First-principles data

YSc2InN4 in Pmmm, +2.25% (010) biaxial strain, out-of-plane dimension fixed; TM; ΔE vs. the undeformed cell 15.82 meV atom⁻¹; ⟨σ_∥⟩ (tension positive) 8.929 GPa
Mo4SnPN2 in P-6m2; GGA-PBEsol; second-order elastic constant C33 309.6 GPa; second-order elastic constant C44 71.38 GPa; Poisson's ratio (Voigt–Reuss–Hill average) 0.355; longitudinal sound velocity v_l (polycrystalline) 5.828 km s⁻¹; transverse wave speed c_T in a polycrystalline solid 2.765 km s⁻¹; Debye temperature derived from elastic moduli 387.4 K